With LDA, we obtain for YSc2Rh3 in P4/mmm a N(E) within ~0.4 eV of EF of 0.469 states/eV per atom.
With LDA, we obtain for a (100)-oriented surface of AgRuSrP in P4/nmm (7.9 Å thick film) a vacuum work function of 4.05 eV.
With HSE06, we obtain for a (001)-oriented surface of CrTa2 in I4/mmm (19.3 Å thick film) a vacuum work function of 4.22 eV.
Calculations on AlCo8 in I4/mmm with PET-OMat-S (machine-learned potential) yield an arithmetic mean of the Voigt and Reuss shear moduli of 84.29 GPa, a Young's modulus E in the Hill approximation of 216.1 GPa, a C11 of 299.4 GPa, a C12 of 70.31 GPa, a C13 of 128.8 GPa and a C33 of 231.1 GPa.